Computed values

We ran r2SCAN on HSE06 geometries on the S_O–Si_Hf pair in m-hafnium oxide (charge +1, spin 1/2, on the O site with 4 Hf at a mean 2.20 Å, about C1 symmetry, nucleus: O with 3 Hf at 2.12 to 2.19 Å and 1 S at 2.35 Å, 2.35 Å from the atom with the most spin) (remark: this charge is never the stable one) and found that its ¹⁷O quadrupole coupling constant is -4.94 MHz and its local spin population from Voronoi analysis is 0.347 electrons.
We ran r2SCAN on HSE06 geometries on the Ga_Al–Si_Al pair in theta-alumina (charge 0, spin 1/2, on the Al site with 4 O at a mean 1.77 Å and the Al site with 4 O at a mean 1.77 Å, about C1 symmetry, nucleus: O with 1 Ga at 1.90 Å and 3 Al at 1.91 to 1.94 Å, 3.37 Å from the atom with the most spin) (remark: this charge is never the stable one) and found that its ¹⁷O quadrupole coupling constant is -1.72 MHz and its local spin population from Voronoi analysis is 0.060 electrons.